Calculated properties

## non-crystalline Ga$_2$O$_3$, O atom (bonded to 3 Ga; 3.20 Å from the defect) at an O vacancy holding two H (charge +2; as one H on metal and a hydroxyl; the missing O was bonded to 3 Ga; nearest metals Ga at 1.8 Å, Ga at 1.9 Å, Ga at 2.3 Å, Ga at 3.0 Å and Ga at 3.7 Å)
HSE06 on r2SCAN geometries results
remark: such values missed their lab check; a learned potential made the glass
quadrupole coupling C_Q of ¹⁷O: 4.99 MHz

## a-In–Ga–Zn–O with cation ratio In:Ga:Zn = 1:1:4, O atom (bonded to 1 In and 3 Zn; 2.94 Å from the defect) at an O vacancy (charge 0; the missing O was bonded to 1 Ga and 2 Zn; nearest metals Ga at 1.5 Å, Zn at 1.7 Å, Zn at 2.2 Å, Zn at 3.1 Å and Zn at 3.2 Å)
r2SCAN results
remark: such values missed their lab check; a learned potential made the glass
quadrupole coupling C_Q of ¹⁷O: -1.94 MHz
field-gradient asymmetry η: 0.67

## In-Zn-O in the amorphous phase (In:Zn at. ratio 1:2), O atom (bonded to 4 Zn; 3.10 Å from the defect) at interstitial H (charge -1; as a hydroxyl; nearest metals Zn at 2.3 Å, In at 2.4 Å, Zn at 2.5 Å, Zn at 2.6 Å and In at 3.1 Å)
LAK on r2SCAN geometries results
remark: such values missed their lab check; a learned potential made the glass; it may ionize in a larger cell; metals trap two of the electrons, and in HSE06 such forms are almost never as stable as charge +1; includes a lasting rearrangement of the glass
quadrupole coupling C_Q of ¹⁷O: -2.56 MHz

## In-Ga-O in the amorphous phase (In:Ga at. ratio 1:5), O atom (bonded to 3 In and 1 Ga; 3.71 Å from the defect) at an O vacancy with one H 2.8 Å away (charge -1; as H on metal; the missing O was bonded to 3 Ga; the metals nearest to the vacant site are Ga at 1.5 Å, Ga at 1.7 Å, Ga at 2.2 Å, Ga at 3.2 Å and Ga at 3.3 Å)
LAK on r2SCAN geometries results
remark: such values missed their lab check; a learned potential made the glass; metals trap two of the electrons, and in HSE06 such forms are almost never as stable as charge +1
quadrupole coupling C_Q of ¹⁷O: 2.97 MHz

## In-Ga-O in the amorphous phase (In:Ga at. ratio 2:1), O atom (bonded to 2 In and 2 Ga; 2.92 Å from the defect) at interstitial H (charge +1; as a hydroxyl; nearest metals Ga at 2.4 Å, Ga at 2.4 Å, Ga at 2.4 Å, In at 2.8 Å and In at 2.9 Å)
r2SCAN results
remark: such values missed their lab check; a learned potential made the glass
quadrupole coupling C_Q of ¹⁷O: 1.71 MHz
field-gradient asymmetry η: 0.48

## a-In–Ga–Zn–O with cation ratio In:Ga:Zn = 1:3:6, O atom (bonded to 3 Zn; 3.64 Å from the defect) at an O vacancy holding one H (charge +1; as H on metal; the missing O was bonded to 1 Ga and 3 Zn; nearest metals Ga at 1.8 Å, Zn at 2.0 Å, Zn at 2.3 Å, Zn at 2.8 Å and Ga at 3.4 Å)
r2SCAN results
remark: such values missed their lab check; a learned potential made the glass
quadrupole coupling C_Q of ¹⁷O: 3.12 MHz
field-gradient asymmetry η: 0.34

## a-In–Ga–Zn–O with cation ratio In:Ga:Zn = 1:4:1, O atom (bonded to 3 Ga; 2.83 Å from the defect) at an O vacancy holding two H (charge +2; as one H on metal and a hydroxyl; the missing O was bonded to 1 In, 1 Ga and 1 Zn; nearest metals Ga at 2.0 Å, In at 2.2 Å, Zn at 2.2 Å, Ga at 3.2 Å and Ga at 3.8 Å)
LAK on r2SCAN geometries results
remark: such values missed their lab check; a learned potential made the glass
quadrupole coupling C_Q of ¹⁷O: 5.11 MHz

## In-Zn-O in the amorphous phase (In:Zn at. ratio 1:1), O atom (bonded to 2 In and 2 Zn; to 2 In and 1 Zn without the defect; 2.71 Å from the defect) at interstitial H (charge -1; as H on metal; nearest metals In at 1.9 Å, Zn at 2.0 Å, In at 2.2 Å, In at 3.0 Å and In at 3.4 Å)
LAK on r2SCAN geometries results
remark: such values missed their lab check; a learned potential made the glass; usually not the lowest form at this charge; includes a lasting rearrangement of the glass
quadrupole coupling C_Q of ¹⁷O: -2.80 MHz